DFT results

At the r2SCAN+rVV10 level, a C atom (bonded to 3 H and C; one of 2 alike) of intact adsorbed ZnEt2 on Mo(110), with half a layer of O in threefold hollows (2×1) (coverage 0.89 per nm²) (remark: at best metastable, as a reacted form is lower) shows a shortest bond length C-H of 1.09 Å, a longest bond length C-H of 1.10 Å, a bond length C-C of 1.52 Å and a height above the adsorbate-free surface's top heavy atom of 2.2 Å.
At the r2SCAN+rVV10 level, a C atom (in C3H9Si; bonded to 3 H and Si, and to Ru of the surface; one of 2 alike) of reacted SiHMe3 (split into C3H9Si (on Ru) and H (on Ru)) on bare (0001)-oriented ruthenium surface (coverage 0.99 per nm²) (remark: other products may be lower) shows a shortest bond length C-H of 1.09 Å, a longest bond length C-H of 1.13 Å, a bond length C-Si of 1.93 Å, a bond length C-Ru (to the surface) of 2.51 Å and a height above the adsorbate-free surface's top heavy atom of 2.6 Å.